{"compound": "Bi₆Au₂PdNi", "space_group": "P2₁/c", "method": "r²SCAN+rVV10", "formation energy per atom [eV/atom]": 0.0}
{"compound": "AuRh₅Fe₄", "space_group": "P4/mmm", "method": "r²SCAN", "formation energy per atom [eV/atom]": -0.2}
{"compound": "TlPdYb", "space_group": "P-62m", "method": "r²SCAN", "formation energy per atom [eV/atom]": -0.7}
{"compound": "Rh₄Ba₂Ge₅", "space_group": "Cmcm", "method": "r²SCAN", "formation energy per atom [eV/atom]": -0.7}
{"compound": "Y6PSe2S3", "space_group": "C2/m", "method": "r²SCAN", "formation energy per atom [eV/atom]": -2.2}
{"compound": "CoHf₃", "space_group": "Imm2", "method": "r²SCAN", "formation energy per atom [eV/atom]": -0.1}
{"compound": "Rh₄YLaGe₄", "space_group": "P4/mmm", "method": "r²SCAN", "formation energy per atom [eV/atom]": -1.0}
{"compound": "La₃Si", "space_group": "Cmcm", "method": "r²SCAN", "formation energy per atom [eV/atom]": -0.5}
{"compound": "Be₂SrK₂Cl₈", "space_group": "R-3m", "method": "r²SCAN", "formation energy per atom [eV/atom]": -2.1}
{"compound": "FeGa2S4", "space_group": "I-42m", "method": "r²SCAN", "formation energy per atom [eV/atom]": -0.8}
{"compound": "HfAlSi", "space_group": "Cmcm", "method": "r²SCAN", "formation energy per atom [eV/atom]": -0.5}
{"compound": "Ir₃B₂", "space_group": "Fdd2", "method": "r²SCAN", "formation energy per atom [eV/atom]": -0.2}
{"compound": "C₁₆H₂₀Cu₂MgN₂O₂₂", "space_group": "P-1", "method": "r²SCAN+rVV10", "formation energy per atom [eV/atom]": -0.8}
{"compound": "La₄P₂Br₃", "space_group": "P-3m1", "method": "r²SCAN+rVV10", "formation energy per atom [eV/atom]": -2.0}
{"compound": "Pt₃Cu₃S₈", "space_group": "R-3m", "method": "r²SCAN", "formation energy per atom [eV/atom]": -0.4}
{"compound": "PdNiO", "space_group": "P4/mmm", "method": "r²SCAN", "formation energy per atom [eV/atom]": -0.4}